First-principles data

* BiThSb in P4/nmm: r²SCAN+rVV10 density 10.14 g/cm³, cohesive energy 4.74 eV/atom, states at Fermi level 0.318 per eV per atom
* monoclinic LiBO2: DFT (r2SCAN) formation energy -2.5 eV/atom [experiment: formation enthalpy = -1032.2 kJ/mol (298.15 K)]
* BeCe2Si3 in P-6m2: DFT (PBE) density 5.39 g/cm³, energy above competing phases -17 meV/atom, cohesive energy 4.97 eV/atom, states at Fermi level 1.38 per eV per atom
* PtBaS2 in Cmcm, temperature: 300: Boltzmann equation in PET-MAD (on a structure that the potential relaxed and DFT didn't) mean lattice thermal conductivity at 300 K by the Boltzmann equation in a learned potential 1.60 W/(m K), lattice thermal conductivity in its best direction at 300 K by the Boltzmann equation in a learned potential 2.30 W/(m K), lattice thermal conductivity in its worst direction at 300 K by the Boltzmann equation in a learned potential 1.10 W/(m K), ratio of the best direction's lattice thermal conductivity to the worst's at 300 K by the Boltzmann equation in a learned potential 2.17, mean lattice thermal conductivity with one isotope of each element at 300 K by the Boltzmann equation in a learned potential 1.60 W/(m K), mean width of the phonons, as a share of their frequency, at 300 K by the Boltzmann equation in a learned potential 3.6 %
* NiCaF6 in Fm-3m, temperature: 300: PET-OMat, anharmonic (SCPH), at 300 K (on a structure that the potential relaxed and DFT didn't) volume at 300 K by SCPH in a learned potential 16.53 Å³ per atom
* defect chalcopyrite Ga2CdS4: DFT (r2SCAN) electronic permittivity by r2SCAN 5.43 [experiment: electronic permittivity = 6.2 (along c, 300 K)]
* Au4Sr5Te3 in P-3m1: r²SCAN+rVV10 formation energy -1.4 eV/atom
* AlLiCs2F6 in R-3m: DFT (r2SCAN) density 4.46 g/cm³, energy above competing phases 20 meV/atom, cohesive energy 4.62 eV/atom